First-principles data

compound & case & theory & remark & result \\
\hline
reaction Al(CH3)(Cp)* → Al(CH3)* + (Cp)* on Al-terminated RuAl(100) & - & harmonic transition-state theory on rev-vdW-DF2 & this method missed its lab check on barriers & log10 k_fwd (s⁻¹) at 200 °C 8.1; log10 k_fwd (s⁻¹) at 300 °C 9.2; log10 k_fwd (s⁻¹) at 400 °C 9.9; log10 of the reverse rate constant in s⁻¹ at 300 °C, per site at unit coverages 10.9 \\
reaction NH3* → NH2* + H* on Ru(0001) precovered with 2.9 tmm per nm² & 1.02 nm² cell, tmm: trimethylenemethane & harmonic transition-state theory on r2SCAN+rVV10//rev-vdW-DF2 & the same calculation in rev-vdW-DF2 missed its lab check on clean surfaces' barriers & log10 k_fwd (s⁻¹) at 200 °C 3.8; log10 k_fwd (s⁻¹) at 300 °C 5.5; log10 k_fwd (s⁻¹) at 400 °C 6.7; log10 of the reverse rate constant in s⁻¹ at 300 °C, per site at unit coverages 0.4; log10 of the unblocked reaction probability per gas-surface encounter at 300 °C (no blocking by the layer) -8.0 \\
splitting of chemisorbed TaCl2 into adsorbed TaCl and a chlorine adatom on Si-terminated TaSi2(10-12) & - & harmonic transition-state theory on optB88-vdW//rev-vdW-DF2 & the same calculation in rev-vdW-DF2 missed its lab check on barriers & log10 k_fwd (s⁻¹) at 200 °C 10.4; log10 k_fwd (s⁻¹) at 300 °C 10.8; log10 k_fwd (s⁻¹) at 400 °C 11.1; log10 of the reverse rate constant in s⁻¹ at 300 °C, per site at unit coverages 10.1 \\
formation of Co(CH2CHCH)* and H* from Co(CH2CHCH2)* on the Co/Si-terminated CoSi(100) slab at an initial coverage of 15.4 Si* per nm² & A = 1.17 nm² & harmonic transition-state theory on optB88-vdW//rev-vdW-DF2 & the same calculation in rev-vdW-DF2 missed its lab check on clean surfaces' barriers; the surface itself rearranges; the layer rearranges into a higher form than its reference, and a lower one may exist; the barrier may be too low, as DFT didn't follow the whole path & log10 k_fwd (s⁻¹) at 200 °C -0.3; log10 k_fwd (s⁻¹) at 300 °C 2.0; log10 k_fwd (s⁻¹) at 400 °C 3.6; log10 of the reverse rate constant in s⁻¹ at 300 °C, per site at unit coverages 3.1 \\
the reaction SiH3Cl* → SiH2Cl* + H* on Mo(110) & - & harmonic transition-state theory on rev-vdW-DF2 & this method missed its lab check on barriers; it probably has a faster way to split; no saddle, as the path falls straight to the products & log10 k_fwd (s⁻¹) at 200 °C 12.3; log10 k_fwd (s⁻¹) at 300 °C 12.4; log10 k_fwd (s⁻¹) at 400 °C 12.5; log10 of the reverse rate constant in s⁻¹ at 300 °C, per site at unit coverages 8.2; reactive sticking coefficient at 300 °C (log10) 0.0 \\
*HCO → *CH + *O over Rh(111) & - & harmonic transition-state theory on optB88-vdW//rev-vdW-DF2 & the same calculation in rev-vdW-DF2 missed its lab check on barriers & log10 k_fwd (s⁻¹) at 200 °C -0.9; log10 k_fwd (s⁻¹) at 300 °C 1.5; log10 k_fwd (s⁻¹) at 400 °C 3.2; log10 of the reverse rate constant in s⁻¹ at 300 °C, per site at unit coverages -1.5 \\
acac(ads) + N2H4(ads) → Hacac(ads) + NH2NH(ads) on Ir(111) & Hacac: acetylacetone (enol), acac: acetylacetonate & harmonic transition-state theory on r2SCAN+rVV10//rev-vdW-DF2 & the same calculation in rev-vdW-DF2 missed its lab check on barriers & base-10 logarithm of the per-site forward rate constant in s⁻¹ at 200 °C and unit coverages 11.8; base-10 logarithm of the per-site forward rate constant in s⁻¹ at 300 °C and unit coverages 11.9; base-10 logarithm of the per-site forward rate constant in s⁻¹ at 400 °C and unit coverages 12.0; log10 of the reverse rate constant in s⁻¹ at 300 °C, per site at unit coverages 10.0 \\
reaction CH2C* → CH2* + C* on Mo/Si-terminated tetragonal MoSi2(110) & - & harmonic transition-state theory on rev-vdW-DF2 & this method missed its lab check on barriers & log10 k_fwd (s⁻¹) at 200 °C -6.2; log10 k_fwd (s⁻¹) at 300 °C -2.9; log10 k_fwd (s⁻¹) at 400 °C -0.5; log10 of the reverse rate constant in s⁻¹ at 300 °C, per site at unit coverages 0.5 \\